DFT results

compound & space group & system & method & remark & average outward displacement of the defect's nearest neighbors [Å] & maximum atomic displacement in the host lattice [Å] \\
\hline
GaInPAs & No. 25 & V$_\text{As}^{0}$, calculated in a cell of 32 atoms & r2SCAN meta-GGA & - & -0.176 & 0.537 \\
SnGe5N8 & Pm & neutral N vacancy (site 7 of 8), 28-atom cell & GGA-PBEsol & - & -0.127 & 0.235 \\
Al$_4$CuRu & No. 166 & Cu$_\text{Ru}^{0}$, calculated in a cell of 24 atoms & GGA-PBE & - & 0.026 & 0.036 \\
AlB$_3$N$_2$P$_2$ & No. 8 & V$_\text{P}^{0}$ (3-fold site), calculated in a cell of 32 atoms & PBE+D3(BJ) & - & -0.130 & 1.188 \\
Zn$_3$Hg$_2$S$_2$Se$_3$ & No. 8 & V$_\text{Hg}^{0}$ (next to 1 S and 3 Se), calculated in a cell of 30 atoms & GGA-PBEsol & - & -0.354 & 0.425 \\
Al$_2$GaAsSb$_2$ & No. 8 & Sb$_\text{As}^{0}$, calculated in a cell of 30 atoms & r2SCAN meta-GGA & - & 0.146 & 0.154 \\
ZnSiO$_3$ (zinc metasilicate) & No. 44 & V$_\text{Zn}^{0}$, calculated in a cell of 30 atoms & GGA-PBEsol & - & 0.097 & 0.195 \\
Al$_5$InN$_6$ & No. 8 & V$_\text{N}^{0}$ (site 5 of 6), calculated in a cell of 24 atoms & GGA-PBEsol & - & -0.018 & 0.088 \\
Re2AlB2 & Cmmm & neutral Al vacancy, 25-atom cell & r2SCAN meta-GGA & - & -0.011 & 0.100 \\
Al$_2$Ga$_3$InN$_6$ & No. 156 & V$_\text{Ga}^{0}$ (site 2 of 3), calculated in a cell of 36 atoms & GGA-PBE & - & 0.249 & 0.266 \\
Al2TaNbO8 & Cm & neutral O vacancy (site 4 of 8), 36-atom cell & GGA-PBEsol & - & -0.036 & 0.122 \\
Al$_5$PAs$_3$Sb & No. 160 & Sb$_\text{As}^{0}$ (site 2 of 3), calculated in a cell of 70 atoms & GGA-PBEsol & - & 0.143 & 0.150 \\
EuY2Se4 & I-42d & neutral Eu vacancy, 28-atom cell & GGA-PBE & - & 0.043 & 0.134 \\
HgZn3Te4 & P3m1 & neutral Hg-on-Zn antisite (site 1 of 3), 32-atom cell & GGA-PBE & - & 0.138 & 0.198 \\
rhombohedral germanium selenide & - & Se$_\text{Ge}^{0}$, calculated in a cell of 32 atoms & rev-vdW-DF2 & - & 0.211 & 0.211 \\
Al$_2$PAs & No. 156 & V$_\text{P}^{0}$, calculated in a cell of 36 atoms & GGA-PBEsol & - & -0.223 & 0.563 \\
InAgLi$_2$ & No. 216 & In$_\text{Ag}^{0}$, calculated in a cell of 32 atoms & r2SCAN meta-GGA & - & 0.071 & 0.073 \\
CdPbTe$_2$ & No. 166 & Pb$_\text{Cd}^{0}$, calculated in a cell of 28 atoms & GGA-PBEsol & - & 0.137 & 0.147 \\
Ga$_4$NP$_3$ & No. 115 & V$_\text{P}^{0}$ (site 1 of 2), calculated in a cell of 32 atoms & r2SCAN meta-GGA & - & -0.111 & 0.112 \\
ZrSSe & No. 74 & V$_\text{S}^{0}$, calculated in a cell of 24 atoms & r2SCAN meta-GGA & - & 0.330 & 0.387 \\
Ti$_3$ZrO$_8$ & No. 8 & V$_\text{Zr}^{0}$, calculated in a cell of 48 atoms & GGA-PBE & - & 0.220 & 1.275 \\
Cd$_4$S$_3$Se & No. 215 & S$_\text{Se}^{0}$, calculated in a cell of 32 atoms & GGA-PBE & - & -0.085 & 0.085 \\
titanium dioxide-II & - & V$_\text{Ti}^{0}$, calculated in a cell of 24 atoms & GGA-PBEsol & - & 0.155 & 0.291 \\
Ti2Pt2GeSi & R3m & neutral Ge vacancy, 24-atom cell & r2SCAN meta-GGA & - & 0.036 & 0.066 \\
Fe$_2$S$_3$ (iron(III) sulfide) & No. 167 & V$_\text{Fe}^{0}$, calculated in a cell of 30 atoms & GGA-PBE & doubtful & 0.000 & 0.071 \\
GaIn$_3$O$_6$ & No. 146 & V$_\text{Ga}^{0}$, calculated in a cell of 40 atoms & GGA-PBE & - & 0.218 & 0.257 \\
cubic barium stannate & No. 221 & V$_\text{Ba}^{0}$, calculated in a cell of 35 atoms & GGA-PBEsol & - & 0.129 & 0.148 \\
InScN$_2$ & No. 164 & V$_\text{N}^{0}$ (next to 6 Sc), calculated in a cell of 36 atoms & GGA-PBEsol & - & 0.103 & 0.107 \\
Ge$_2$Si$_3$C$_3$Sn$_2$ & No. 8 & V$_\text{Si}^{0}$ (site 3 of 3), calculated in a cell of 30 atoms & GGA-PBEsol & - & -0.427 & 0.439 \\
CsRbNaScF6 & F-43m & neutral Cs-on-Rb antisite, 40-atom cell & GGA-PBEsol & - & 0.036 & 0.037 \\
Ag$_2$ReCl$_6$ & No. 148 & V$_\text{Re}^{0}$, calculated in a cell of 36 atoms & rVV10 & not the ground state & 0.355 & 1.114 \\
Ta$_3$W$_2$ & No. 69 & Ta$_\text{W}^{0}$, calculated in a cell of 35 atoms & r2SCAN meta-GGA & - & 0.013 & 0.036 \\